the reaction WOF4* + Si* → WOF3* + SiF* on Si-terminated tetragonal WSi2(112) precovered with 12.9 O per nm² (1.24 nm² cell) was studied in harmonic transition-state theory on optB88-vdW//rev-vdW-DF2 (remark: the same calculation in rev-vdW-DF2 missed its lab check on clean surfaces' barriers; the surface itself rearranges; it may split as it lands; the layer rearranges into a higher form than its reference, and a lower one may exist; the barrier may be too high, as the path starts above the reactants' lowest state; may include a further rebuilding of the surface), where its log₁₀(k1/s⁻¹), forward step, per site with θ = 1 for each adsorbed reactant, T = 200 °C equals -18.9, its log₁₀(k1/s⁻¹), forward step, per site with θ = 1 for each adsorbed reactant, T = 300 °C equals -13.3 and its log₁₀(k1/s⁻¹), forward step, per site with θ = 1 for each adsorbed reactant, T = 400 °C equals -9.4.
the gas-phase dissociative electron attachment e⁻ + Zr(OMe)4(PH3) → Zr(OMe)3(PH3)⁻ (as loosely held pieces) + OCH3 was studied in B2GP-PLYP-D3(BJ)//ωB97X-D3(BJ) (remark: not checked against measurements), where its reaction threshold energy from thermochemistry at 0 K equals 4.62 eV.
Within DD-PBE0 on HSE06 geometries, Ta on Hf's site next to interstitial H in HfO2 in Pca21 (charge -1, spin 1/2, about C1 symmetry, nucleus: Hf with 7 O at 2.04 to 2.25 Å, 3.4 Å from the atom with the most spin) (remark: the electron may be partly the host's own) is found to have a Voronoi atomic spin population ρ of 0.007 electrons.
The band of the bend of OH bonded to Ga and W (the higher in wavenumber of 2 such; one mode per cell) at the reacting site before the step O-WF5* + H2O → O-WF4(OH)* + HF (earlier: WF6 binds at O-H and loses F as HF) on InGaZnO₄ (amorphous, surface OH: 6.9 nm⁻²) (1.2 nm² per periodic cell) was studied in DFT-PBEsol (remark: such values missed their lab check in r2SCAN+rVV10; one small patch, and a learned potential made the glass), where its ν̃_harm equals 894 1/cm.
the gas-phase reaction WEtCl5 → WCl5 + Et was studied in ωB97M-V//PBE0-D3(BJ) (remark: spin-orbit coupling is treated only roughly), where its ΔG_rxn at 298 K and 1 bar equals 20 kJ mol⁻¹ and its ΔG_rxn at 500 K and 1 bar equals -18 kJ mol⁻¹.
[WCl₂(OH)₂(H₂O)₂] dissolved in water (octahedral, spin multiplicity 3) was studied in ωB97M-V/SMD//B3LYP-D4 with no outer waters, where its WBO(W–Cl) equals 0.57, its W–OH Wiberg bond index equals 0.90 and its tungsten–water Wiberg bond order (WBO) equals 0.32.
Within r²SCAN+rVV10, Sn_5 on monolayer h-BN (most stable horizontal arrangement) is found to have a r_min(Sn-Sn) within the cluster of 2.83 angstrom, a shortest distance to a surface N atom of 3.39 angstrom, a Q_Bader of the cluster of 0.09 e, a net spin magnetisation of the cluster by Hirshfeld partitioning of 1.9 μ_B and an adhesion energy of the cluster to the support, without cluster relaxation energy (positive = attractive) of 0.76 eV.
A Cl-for-S substitution next to a H interstitial defect in zinc-blende ZnS (charge 0, atom: Zn with 1 H at 1.70 Å, 3 S at 2.33 to 2.48 Å and 1 Cl at 2.79 Å, 1.7 Å from the defect) was studied in PBEsol ΔSCF on r²SCAN geometries (remark: such values missed their lab check, which had only other elements), where its change in zinc 2p binding energy from its perfect-crystal value equals -0.16 eV.
CH₃C(C)C(C)CH₃* on CsCl-structured RuSi(110), Ru/Si-terminated, precovered with 14.4 Si nm⁻² (slab cell with a surface area of 0.97 nm²) was studied in rev-vdW-DF2 (remark: the surface itself rearranges; the layer rearranges into a higher form than its reference, and a lower one may exist), where its smallest bond length between C of the adsorbate and Si of the surface equals 1.89 angstrom and its largest C-C bond length inside the adsorbate equals 1.52 angstrom.
the gas-phase formation of GeCl₂I₂ and HCl from GeCl₃I and HI by protonolysis was studied in ωB97X-D3(BJ), where its length of the newly formed Ge–I bond in the first product equals 2.45 angstrom, its Mayer bond order of the new Ge-I bond in the first product equals 1.09, its Hirshfeld stockholder charge on the first product's germanium atom equals 0.31 e, its H-Cl bond length in the second product (bond formed by the reaction) equals 1.28 angstrom and its Mayer's bond order for the new hydrogen-chlorine bond in the second-listed product equals 0.99.
Within optB88-vdW//rev-vdW-DF2, the CO adsorbate on the Si termination of HfSi(210) (axis convention b < c < a) (remark: the same calculation in rev-vdW-DF2 missed its lab check) is found to have an adsorption energy (negative values indicate binding) of -1.39 eV and an E_form (ref. CH₄(g), H₂O(g), H₂(g)) of 1.24 eV.
Within rev-vdW-DF2, the elementary step CH₃C(CH₂)N* → CH₂C(CH₂)N* + H* on the Al/Cu-terminated η2-CuAl(001) surface, with cell axes ordered b < c < a (remark: not checked against measurements) is found to have a reaction energy at infinite separation of the adsorbed species of 0.20 eV.
Within r²SCAN+rVV10, a gain peak (mostly the antisymmetric Ge-H stretch of GeH3 bonded to Ge) in the infrared difference spectrum (after less before, reacting groups only, field normal to the surface, 20 cm-1 line width) of the step Ge2H6(g) → Ge2H5* + H* (at the two atoms of one dimer (bare Si and bare Ge)) on Si(001)-(2×1):H surface (termination intact outside the sites involved) (2.4 nm² per periodic cell) (remark: not checked against measurements; the product may have lower forms) is found to have an infrared intensity per cell of a single line as high as the gain peak of 81 km/mol.
Within r²SCAN+rVV10, the band of the symmetric Si-C stretch of CH3 bonded to Si (mixed with the symmetric Si-O stretch of O bonded to two Si; one mode per cell) at the reacting site before the step O-SiMe3* + AlMe2(OiPr) → O-AlMe(OiPr)* + SiMe4 (earlier: SiMe3(NMe2) binds at O-H and loses NMe2 as HNMe2) on α-cristobalite SiO2(101) with 4.9 single silanols per nm² (1.6 nm² cell) (remark: not checked against measurements; less sure, as it couples to atoms that were held) is found to have a surface-normal component of the infrared intensity per cell of 5.9 km/mol.
an O vacancy holding one H in amorphous In-Hf oxide (In:Hf = 5:1) was studied in HSE06 (relaxed in HSE06) (remark: a learned potential made the glass; not checked against measurements), where its standard deviation over vacancy sites of the energy change per H on trapping H from H₂ gas, charge 0 for the empty and +1 for the filled vacancy, Fermi level at the conduction band minimum (CBM) equals 0.39 eV.
Within DFT-HSE06, the F-decorated V_N near the interface between Al₂O₃ and GaN(0001) (interface 2 (Al₂O₃ on N-polar GaN(000-1)), 0.9 Å into the GaN) (remark: one site in one model; a lower state of another sort isn't counted; not checked against measurements) is found to have a F binding energy (positive if bound) relative to interstitial F 5.1 Å into GaN, Fermi level at the GaN VBM of 5.11 eV.